Computed values

With ωB97M(2) with measured sublimation enthalpies, we obtain for the reaction Mo(N(CH3)2)4(g) → Mo(s) + 4 CH3NCH2(g) + 2 H2(g) (remark: the same calculation in ωB97M-V missed its lab check) a reaction enthalpy at 298 K of 2.33 eV.

With ωB97M-V with measured sublimation enthalpies, we obtain for ruthenium deposition via RuO4(g) → Ru(s) + 2 O2(g) (remark: this method missed its lab check) a reaction enthalpy at 298 K of 0.17 eV.